First-principles data

Task: estimate the harmonic transition-state theory on r2SCAN+rVV10//rev-vdW-DF2 result for the reaction HCHO* → HCO* + H* on Ru(0001) precovered with 11.8 O per nm² (1.02 nm² cell) (remark: the same calculation in rev-vdW-DF2 missed its lab check on clean surfaces' barriers; the barrier may be too high, as the path starts above the reactants' lowest state; any barrier to entering the layer is left out).
Answer: log10(reaction probability per collision from the gas) at 300 °C, site blocking by the layer ignored -2.6